## Ti (Fm-3m), (001) surface plane, 10.3 Å film
PW91 results
remark: doubtful: it includes the strain energy of another functional's geometry
surface energy per unit area: 1.57 J m-2
measured: Ti (P63/mmc): mean surface energy 1.7 J/m²

## Rb2SbCl6 (Fm-3m), (111) surface, 17.5 Å film
PBE results
remark: doubtful: it includes the strain energy of another functional's geometry
surface energy per unit area: 0.03 J m-2

## GaAlN$_{2}$ (P3m1), (11-20) surface plane, 7.9 Å film
PBEsol results
surface energy per unit area: 2.14 J m-2

## orthorhombic PdGe, (100) surface plane, 8.6 Å film
PET-OMat-S (machine-learned potential) results
surface energy per unit area: 1.20 J m-2

## Hf$_{2}$LaKO$_{6}$ (Imm2), (100) surface plane, 5.9 Å film
PBEsol results
remark: doubtful: it includes the strain energy of another functional's geometry
surface energy per unit area: 1.11 J m-2

## bcc In, (110) surface plane, 13.2 Å film
LDA results
remark: doubtful: it includes the strain energy of another functional's geometry
surface energy per unit area: 0.50 J m-2
measured: In (phase not stated): mean surface energy 0.674 J/m² (high temperature, printed temperature unit doubtful)

## tetragonal LaC$_{2}$, (001) surface plane, 6.5 Å film
PET-OMAD-S (machine-learned potential) results
surface energy per unit area: 0.73 J m-2

## hexagonal FeTe (P6$_{3}$/mmc), (11-20) surface plane, 8.0 Å film
MACE-MPA-0 (machine-learned potential) results
surface energy per unit area: 0.59 J m-2

## AgKBr$_{2}$ (P-3m1), (10-10) surface plane, 11.0 Å film
PW91 results
surface energy per unit area: 0.14 J m-2

## rock-salt TiN, (001) surface plane, 8.5 Å film
PBEsol results
remark: doubtful: it includes the strain energy of another functional's geometry
surface energy per unit area: 1.60 J m-2

## Al$_{4}$CuRu (I422), (100) surface plane, 11.9 Å film
PET-OMat-S (machine-learned potential) results
surface energy per unit area: 1.57 J m-2

## tetragonal rutile VO$_{2}$, (100) surface plane, 9.2 Å film
PBE results
surface energy per unit area: 0.46 J m-2

## WMo$_{3}$Si$_{8}$ (Immm), (010) surface plane, 3.9 Å film
PBEsol results
remark: doubtful: it includes the strain energy of another functional's geometry
surface energy per unit area: 2.59 J m-2

## SrBaNF (R3m), (11-20) surface plane, 3.8 Å film
SevenNet-l3i5 (machine-learned potential) results
surface energy per unit area: 0.40 J m-2

## LuNi2B2C (I4/mmm), (100) surface, 6.9 Å film
PBE results
remark: doubtful: it includes the strain energy of another functional's geometry
surface energy per unit area: 2.29 J m-2

## TiSi (Cmmm), (100) surface, 3.7 Å film
vdW-DF-cx results
remark: doubtful: it includes the strain energy of another functional's geometry
surface energy per unit area: 2.02 J m-2

## Mg3ZnO4 (P4/mmm), (110) surface, 8.5 Å film
PBEsol results
surface energy per unit area: 0.94 J m-2

## monoclinic Nb6C5 (C2/m), (110) surface, 13.5 Å film
PET-OMAD-S (machine-learned potential) results
surface energy per unit area: 2.79 J m-2

## ZnSiO$_{3}$ (C2/m), (001) surface plane, 16.6 Å film
WC results
remark: doubtful: it includes the strain energy of another functional's geometry
surface energy per unit area: 0.87 J m-2

## MgCd3Te4 (R3m), (11-20) surface, 4.6 Å film
LDA results
remark: doubtful: it includes the strain energy of another functional's geometry
surface energy per unit area: 0.37 J m-2

## RuNiGe2 (Pmn21), (010) surface, 11.2 Å film
r²SCAN results
surface energy per unit area: 2.43 J m-2

## YBiO$_{3}$ (P3m1), (11-20) surface plane, 5.6 Å film
PET-MAD-S 1.6 (machine-learned potential) results
surface energy per unit area: 0.79 J m-2

## β-ZrSi (Cmcm), (001) surface, 5.7 Å film
MACE-MPA-0 (machine-learned potential) results
surface energy per unit area: 1.92 J m-2

## Al$_{3}$Ga$_{2}$P$_{3}$As$_{2}$ (Cm), (010) surface plane, 3.9 Å film
PBEsol results
surface energy per unit area: 0.70 J m-2

## CuLaOS (P4/nmm), (100) surface plane, 6.0 Å film
RPBE results
remark: doubtful: it includes the strain energy of another functional's geometry
surface energy per unit area: 0.59 J m-2

## Al (R-3m), (10-11) surface plane, 5.8 Å film
PBEsol results
surface energy per unit area: 0.76 J m-2
measured: Al (Fm-3m): mean surface energy 0.98 J/m²

## K3Cl2Br (Immm), (001) surface, 13.8 Å film
PBE+D3 results
remark: doubtful: it includes the strain energy of another functional's geometry
surface energy per unit area: 0.38 J m-2

## InCuNi (P3m1), (11-20) surface plane, 8.7 Å film
PET-OMat-S (machine-learned potential) results
surface energy per unit area: 1.00 J m-2

## SnCu$_{2}$Ag (Cmcm), (001) surface plane, 11.0 Å film
r²SCAN results
surface energy per unit area: 0.88 J m-2

## tetragonal TlInSe2 (I4/mcm), (101) surface, 5.2 Å film
PET-OMat-S (machine-learned potential) results
surface energy per unit area: 0.12 J m-2

## TiS (P-6m2), (11-20) surface plane, 4.9 Å film
PBE results
surface energy per unit area: 1.47 J m-2

## CuAl (Pmmn), (001) surface plane, 5.2 Å film
PET-OMat-S (machine-learned potential) results
surface energy per unit area: 1.24 J m-2